Computed values

r2SCAN molecular dynamics predicts that one impact of a neutral 6.8 eV Xe atom on Pt(111) without adsorbates (45° off-normal incidence, aimed along a line 1.84 Å from one top-layer Pt atom and 1.91 Å from another, substrate temperature 0 K) (remark: not checked against measurements; one trajectory, not a mean) has a number of slab bonds that remain broken of 0.00.